r2SCAN predicts that Mg substituting for Li in LiSr3TaO6 (R-3c) (1 in 4) has a cell length a of 9.820 Å, a lattice constant c of 11.16 Å, an average distance from the impurity site to the 6 nearest atoms of 2.194 Å and a ΔV/V (per-atom volumes) of 0.046 %.
HSE06 predicts that Hf substituting for Pb in β-PbO (Pbcm) (1 in 16) (remark: doubtful: it includes the strain energy of another functional's geometry) has a substitution energy of -2.85 eV.